Calculated properties

crystal  symmetry  case  method  remark  conduction band minimum below the vacuum level [eV]
monoclinic Mg6S5Se  C2/m, #12  (010) slab, thickness t = 11.1 Å  r2SCAN+D3(BJ)  -  3.0
Pt2SSe2Te  P21  sheet, 4 layers  rVV10  doubtful  5.5